Calculated properties

[r2SCAN+rVV10, from the Fermi surface] HgGeTe (P3m1): average plasma frequency = 3.60 eV
[r2SCAN+rVV10, from the Fermi surface] Co2AsTe2 (P63/mmc): average plasma frequency = 3.66 eV
[r2SCAN, from the Fermi surface] Ba3ReN4 (Pmn21): average plasma frequency = 0.46 eV
[r2SCAN, from the Fermi surface] Mo2InN (P63/mmc): average plasma frequency = 3.99 eV